DFT results

silicon zirconium lanthanum oxide glass (Zr/(Si+Zr+La) = 0.12, La/(Si+Zr+La) = 0.05) / r²SCAN+rVV10 (remark: a learned potential made the glass) / harmonic heat capacity (500 K) 0.814 J/(g K) / harmonic heat capacity (600 K) 0.864 J/(g K)
glassy Fe$_{0.67}$Y$_{0.2}$B$_{0.13}$ / r²SCAN (remark: a learned potential made the glass) / harmonic heat capacity (500 K) 0.425 J/(g K) / harmonic heat capacity (600 K) 0.430 J/(g K)
amorphous Hf30Zr25Ti23Al22 oxide / r²SCAN+rVV10 (remark: a learned potential made the glass) / harmonic heat capacity (500 K) 0.516 J/(g K) / harmonic heat capacity (600 K) 0.536 J/(g K)
amorphous Ge46As11Se31S12 / r²SCAN+rVV10 (remark: a learned potential made the glass) / harmonic heat capacity (500 K) 0.348 J/(g K) / harmonic heat capacity (600 K) 0.351 J/(g K)
Ti$_{0.61}$Hf$_{0.31}$Pb$_{0.08}$O$_{1.92}$ glass / r²SCAN+rVV10 (remark: a learned potential made the glass) / harmonic heat capacity (100 K) 0.161 J/(g K) / harmonic heat capacity (150 K) 0.248 J/(g K) / harmonic heat capacity (200 K) 0.319 J/(g K) / harmonic heat capacity (250 K) 0.371 J/(g K) / harmonic heat capacity (300 K) 0.410 J/(g K) / harmonic heat capacity (400 K) 0.460 J/(g K)
Si$_{0.81}$P$_{0.19}$O$_{2.1}$ glass / r²SCAN+rVV10 (remark: a learned potential made the glass) / harmonic heat capacity (100 K) 0.261 J/(g K) / harmonic heat capacity (150 K) 0.408 J/(g K) / harmonic heat capacity (200 K) 0.533 J/(g K) / harmonic heat capacity (250 K) 0.639 J/(g K) / harmonic heat capacity (300 K) 0.729 J/(g K) / harmonic heat capacity (400 K) 0.868 J/(g K)
Mo-N glass (30 at.% N, balance Mo) / r²SCAN (remark: a learned potential made the glass; some cells are partly ordered) / harmonic heat capacity (100 K) 0.156 J/(g K) / harmonic heat capacity (150 K) 0.213 J/(g K) / harmonic heat capacity (200 K) 0.250 J/(g K) / harmonic heat capacity (250 K) 0.275 J/(g K) / harmonic heat capacity (300 K) 0.293 J/(g K) / harmonic heat capacity (400 K) 0.314 J/(g K)
amorphous Nb62La38 oxide / r²SCAN+rVV10 (remark: a learned potential made the glass) / harmonic heat capacity (500 K) 0.483 J/(g K) / harmonic heat capacity (600 K) 0.498 J/(g K)
Se$_{0.75}$Ge$_{0.15}$Ga$_{0.1}$ glass / r²SCAN+rVV10 (remark: a learned potential made the glass) / harmonic heat capacity (500 K) 0.317 J/(g K) / harmonic heat capacity (600 K) 0.319 J/(g K)
Si$_{0.63}$P$_{0.25}$Y$_{0.12}$O$_{2.06}$ glass / r²SCAN+rVV10 (remark: a learned potential made the glass) / harmonic heat capacity (100 K) 0.256 J/(g K) / harmonic heat capacity (150 K) 0.391 J/(g K) / harmonic heat capacity (200 K) 0.503 J/(g K) / harmonic heat capacity (250 K) 0.595 J/(g K) / harmonic heat capacity (300 K) 0.672 J/(g K) / harmonic heat capacity (400 K) 0.789 J/(g K)
Se$_{0.5}$Te$_{0.36}$Ge$_{0.14}$ glass / r²SCAN+rVV10 (remark: a learned potential made the glass) / harmonic heat capacity (100 K) 0.195 J/(g K) / harmonic heat capacity (150 K) 0.225 J/(g K) / harmonic heat capacity (200 K) 0.239 J/(g K) / harmonic heat capacity (250 K) 0.246 J/(g K) / harmonic heat capacity (300 K) 0.250 J/(g K) / harmonic heat capacity (400 K) 0.255 J/(g K)
Hf$_{0.81}$Ba$_{0.19}$O$_{1.81}$ glass / r²SCAN+rVV10 (remark: a learned potential made the glass) / harmonic heat capacity (100 K) 0.125 J/(g K) / harmonic heat capacity (150 K) 0.179 J/(g K) / harmonic heat capacity (200 K) 0.220 J/(g K) / harmonic heat capacity (250 K) 0.251 J/(g K) / harmonic heat capacity (300 K) 0.273 J/(g K) / harmonic heat capacity (400 K) 0.301 J/(g K)
amorphous Ge33S31Te29Se7 / r²SCAN+rVV10 (remark: a learned potential made the glass) / harmonic heat capacity (500 K) 0.317 J/(g K) / harmonic heat capacity (600 K) 0.320 J/(g K)
S$_{0.59}$Ge$_{0.41}$ glass / r²SCAN+rVV10 (remark: a learned potential made the glass) / harmonic heat capacity (100 K) 0.275 J/(g K) / harmonic heat capacity (150 K) 0.360 J/(g K) / harmonic heat capacity (200 K) 0.410 J/(g K) / harmonic heat capacity (250 K) 0.441 J/(g K) / harmonic heat capacity (300 K) 0.460 J/(g K) / harmonic heat capacity (400 K) 0.481 J/(g K)
Ge$_{0.44}$Se$_{0.44}$Te$_{0.12}$ glass / r²SCAN+rVV10 (remark: a learned potential made the glass) / harmonic heat capacity (500 K) 0.299 J/(g K) / harmonic heat capacity (600 K) 0.300 J/(g K)
silicon calcium oxynitride glass (Si$_{0.66}$Ca$_{0.34}$O$_{1.228}$N$_{0.288}$) / r²SCAN+rVV10 (remark: a learned potential made the glass) / harmonic heat capacity (100 K) 0.268 J/(g K) / harmonic heat capacity (150 K) 0.421 J/(g K) / harmonic heat capacity (200 K) 0.543 J/(g K) / harmonic heat capacity (250 K) 0.642 J/(g K) / harmonic heat capacity (300 K) 0.723 J/(g K) / harmonic heat capacity (400 K) 0.841 J/(g K)
Zn$_{0.32}$Al$_{0.31}$In$_{0.28}$Sn$_{0.09}$O$_{1.38}$ glass / r²SCAN+rVV10 (remark: a learned potential made the glass) / harmonic heat capacity (100 K) 0.197 J/(g K) / harmonic heat capacity (150 K) 0.292 J/(g K) / harmonic heat capacity (200 K) 0.368 J/(g K) / harmonic heat capacity (250 K) 0.426 J/(g K) / harmonic heat capacity (300 K) 0.469 J/(g K) / harmonic heat capacity (400 K) 0.526 J/(g K)
aluminum boron zirconium oxynitride glass (Al$_{0.64}$B$_{0.21}$Zr$_{0.15}$O$_{1.266}$N$_{0.206}$) / r²SCAN+rVV10 (remark: a learned potential made the glass) / harmonic heat capacity (100 K) 0.212 J/(g K) / harmonic heat capacity (150 K) 0.362 J/(g K) / harmonic heat capacity (200 K) 0.493 J/(g K) / harmonic heat capacity (250 K) 0.602 J/(g K) / harmonic heat capacity (300 K) 0.689 J/(g K) / harmonic heat capacity (400 K) 0.813 J/(g K)
glassy Co$_{0.45}$B$_{0.35}$Fe$_{0.2}$ / r²SCAN (remark: a learned potential made the glass) / harmonic heat capacity (500 K) 0.554 J/(g K) / harmonic heat capacity (600 K) 0.567 J/(g K)
silicon boron aluminum oxynitride glass (Si$_{0.62}$B$_{0.28}$Al$_{0.1}$O$_{0.525}$N$_{0.857}$) / r²SCAN+rVV10 (remark: a learned potential made the glass) / harmonic heat capacity (100 K) 0.195 J/(g K) / harmonic heat capacity (150 K) 0.352 J/(g K) / harmonic heat capacity (200 K) 0.497 J/(g K) / harmonic heat capacity (250 K) 0.626 J/(g K) / harmonic heat capacity (300 K) 0.737 J/(g K) / harmonic heat capacity (400 K) 0.908 J/(g K)
Hf$_{0.52}$Si$_{0.28}$La$_{0.14}$Ti$_{0.06}$O$_{1.93}$ glass / r²SCAN+rVV10 (remark: a learned potential made the glass) / harmonic heat capacity (100 K) 0.141 J/(g K) / harmonic heat capacity (150 K) 0.210 J/(g K) / harmonic heat capacity (200 K) 0.265 J/(g K) / harmonic heat capacity (250 K) 0.308 J/(g K) / harmonic heat capacity (300 K) 0.340 J/(g K) / harmonic heat capacity (400 K) 0.384 J/(g K)
Ta$_{0.4}$Si$_{0.39}$Hf$_{0.21}$O$_{2.2}$ glass / r²SCAN+rVV10 (remark: a learned potential made the glass) / harmonic heat capacity (100 K) 0.145 J/(g K) / harmonic heat capacity (150 K) 0.215 J/(g K) / harmonic heat capacity (200 K) 0.271 J/(g K) / harmonic heat capacity (250 K) 0.316 J/(g K) / harmonic heat capacity (300 K) 0.351 J/(g K) / harmonic heat capacity (400 K) 0.400 J/(g K)
amorphous Ca59Zr20Ti16P5 / r²SCAN (remark: a learned potential made the glass; the alloy has partly unmixed) / harmonic heat capacity (500 K) 0.481 J/(g K) / harmonic heat capacity (600 K) 0.483 J/(g K)
Te$_{0.61}$As$_{0.39}$ glass / r²SCAN+rVV10 (remark: a learned potential made the glass) / harmonic heat capacity (500 K) 0.230 J/(g K) / harmonic heat capacity (600 K) 0.231 J/(g K)
CH glass (atomic ratio C:H = 56:44, 2.476 g/cc) / r²SCAN+rVV10 (remark: a learned potential made the glass; the glass is under strong stress) / harmonic heat capacity (100 K) 0.0992 J/(g K) / harmonic heat capacity (150 K) 0.236 J/(g K) / harmonic heat capacity (200 K) 0.404 J/(g K) / harmonic heat capacity (250 K) 0.595 J/(g K) / harmonic heat capacity (300 K) 0.799 J/(g K) / harmonic heat capacity (400 K) 1.21 J/(g K)
Nb$_{0.61}$Si$_{0.26}$Zr$_{0.13}$O$_{2.3}$ glass / r²SCAN+rVV10 (remark: a learned potential made the glass; the cells have voids) / harmonic heat capacity (500 K) 0.628 J/(g K) / harmonic heat capacity (600 K) 0.655 J/(g K)
Se-Ge glass (40 at.% Ge, balance Se) / r²SCAN+rVV10 (remark: a learned potential made the glass) / harmonic heat capacity (100 K) 0.222 J/(g K) / harmonic heat capacity (150 K) 0.267 J/(g K) / harmonic heat capacity (200 K) 0.290 J/(g K) / harmonic heat capacity (250 K) 0.302 J/(g K) / harmonic heat capacity (300 K) 0.309 J/(g K) / harmonic heat capacity (400 K) 0.316 J/(g K)
Si$_{0.6}$Zn$_{0.4}$O$_{1.6}$ glass / r²SCAN+rVV10 (remark: a learned potential made the glass) / harmonic heat capacity (100 K) 0.257 J/(g K) / harmonic heat capacity (150 K) 0.378 J/(g K) / harmonic heat capacity (200 K) 0.476 J/(g K) / harmonic heat capacity (250 K) 0.555 J/(g K) / harmonic heat capacity (300 K) 0.619 J/(g K) / harmonic heat capacity (400 K) 0.714 J/(g K)
TiZrO$_{x}$ glass (Ti:Zr = 84:16) / r²SCAN+rVV10 (remark: a learned potential made the glass) / harmonic heat capacity (500 K) 0.758 J/(g K) / harmonic heat capacity (600 K) 0.787 J/(g K)
glassy Fe$_{0.74}$B$_{0.16}$Mo$_{0.1}$ / r²SCAN (remark: a learned potential made the glass) / harmonic heat capacity (100 K) 0.221 J/(g K) / harmonic heat capacity (150 K) 0.310 J/(g K) / harmonic heat capacity (200 K) 0.363 J/(g K) / harmonic heat capacity (250 K) 0.395 J/(g K) / harmonic heat capacity (300 K) 0.415 J/(g K) / harmonic heat capacity (400 K) 0.438 J/(g K)
Sn$_{0.72}$Ga$_{0.28}$O$_{1.86}$ glass / r²SCAN+rVV10 (remark: a learned potential made the glass) / harmonic heat capacity (100 K) 0.162 J/(g K) / harmonic heat capacity (150 K) 0.245 J/(g K) / harmonic heat capacity (200 K) 0.310 J/(g K) / harmonic heat capacity (250 K) 0.359 J/(g K) / harmonic heat capacity (300 K) 0.396 J/(g K) / harmonic heat capacity (400 K) 0.443 J/(g K)
Si$_{0.5}$Ca$_{0.4}$P$_{0.1}$O$_{1.65}$ glass / r²SCAN+rVV10 (remark: a learned potential made the glass) / harmonic heat capacity (100 K) 0.292 J/(g K) / harmonic heat capacity (150 K) 0.443 J/(g K) / harmonic heat capacity (200 K) 0.561 J/(g K) / harmonic heat capacity (250 K) 0.654 J/(g K) / harmonic heat capacity (300 K) 0.730 J/(g K) / harmonic heat capacity (400 K) 0.840 J/(g K)